Computed values

compound & symmetry & system & method & E_vac − E_VBM [eV] \\
\hline
tetragonal MgBeSn2As4 & I-4 & (100) surface, 14.4 Å thick film & hybrid DFT (HSE06) & 4.94 \\